| Crystal | Symmetry | Method | Result |
|---|---|---|---|
| Y2ZnO4 | Fd-3m | r2SCAN | average net Bader charge per Y atom 2.16 e; average net Bader charge per Zn atom 1.33 e; average net Bader charge per O atom -1.41 e |
| NiAuF6 | C2/c | r2SCAN+U | average net Bader charge per Ni atom 1.57 e; average net Bader charge per Au atom 1.91 e; average net Bader charge per F atom -0.58 e |
| LaScFe2Ge2C | Cm | r2SCAN | average net Bader charge per La atom 1.50 e; average net Bader charge per Sc atom 1.64 e; average net Bader charge per Fe atom 0.17 e; average net Bader charge per Ge atom -0.97 e; average net Bader charge per C atom -1.56 e |
| La2Mg4NiAg | Amm2 | r2SCAN | average net Bader charge per La atom 1.07 e; average net Bader charge per Mg atom 0.90 e; average net Bader charge per Ni atom -3.02 e; average net Bader charge per Ag atom -2.71 e |
| Ba4UPu3O12 | P-1 | r2SCAN+U | average net Bader charge per Ba atom 1.58 e; average net Bader charge per U atom 2.76 e; average net Bader charge per Pu atom 2.28 e; average net Bader charge per O atom -1.33 e |
| KMgPO4·H2O | Pmn2_1 | r2SCAN | average net Bader charge per K atom 0.88 e; average net Bader charge per Mg atom 1.77 e; average net Bader charge per H atom 0.63 e; average net Bader charge per P atom 3.86 e; average net Bader charge per O atom -1.55 e |
| Ca5Cu3 | I4/mcm | r2SCAN | average net Bader charge per Ca atom 1.21 e; average net Bader charge per Cu atom -2.00 e |
| C10H13NO | P1 | r2SCAN+rVV10 | average net Bader charge per C atom 0.13 e; average net Bader charge per H atom 0.10 e; average net Bader charge per O atom -1.27 e; average net Bader charge per N atom -1.35 e |
| C15H12N2O | P-1 | r2SCAN+rVV10 | average net Bader charge per C atom 0.20 e; average net Bader charge per H atom 0.06 e; average net Bader charge per O atom -1.19 e; average net Bader charge per N atom -1.28 e |
| NiCu5Zn | Cm | r2SCAN | average net Bader charge per Ni atom -0.11 e; average net Bader charge per Cu atom -0.03 e; average net Bader charge per Zn atom 0.26 e |
| Cs2MgU2S6 | C2/m | r2SCAN+rVV10 | average net Bader charge per Cs atom 0.82 e; average net Bader charge per Mg atom 1.71 e; average net Bader charge per U atom 2.10 e; average net Bader charge per S atom -1.26 e |
| Ba2SmInTe5 | Cmc2_1 | r2SCAN+rVV10 | average net Bader charge per Ba atom 1.42 e; average net Bader charge per Sm atom 1.75 e; average net Bader charge per In atom 0.78 e; average net Bader charge per Te atom -1.08 e |